Calculated properties

We ran PBE+D3 on Be3Al2Si6O18 (P6/mcc) and found that its clamped-ion dielectric permittivity ε(∞) is 2.53.
We ran DFT-LDA on Ba3V4O13 (C2/c, no. 15) and found that its clamped-ion dielectric permittivity ε(∞) is 3.70.
When CaO is calculated with B3LYP, the clamped-ion dielectric permittivity ε(∞) is 3.32. Experimentally, it has an electronic permittivity of 3.28 (square of refractive index).
When orthorhombic Sb2S3 is calculated with DFT (PBEsol), the clamped-ion dielectric permittivity ε(∞) is 14.9. In the lab, it shows an electronic permittivity of 7.2 (orthorhombic, in the basal plane).
When santarosaite (CuB2O4) is calculated with DFT (PBE), the clamped-ion dielectric permittivity ε(∞) is 5.00.
We ran PBE0 on NaBrO3 (P213, no. 198) and found that its clamped-ion dielectric permittivity ε(∞) is 2.48.
We ran DFT (PBE) on RbTiO(AsO4) (Pna21) and found that its clamped-ion dielectric permittivity ε(∞) is 3.79.
We ran RPBE on chalcopyrite ZnSiAs2 (I-42d, no. 122) and found that its clamped-ion dielectric permittivity ε(∞) is 13.1. When ZnSiAs2 (I-42d) is measured, the electronic permittivity is 10.475 (along c).